Calculated properties

* Mo₂ZnMgN₄ (P3̄m1), point defect V_{Mo}[0], 32-atom supercell: DSH (remark: doubtful) net spin moment of the cell 0.222 μB, largest spin moment on one atom 0.145 μB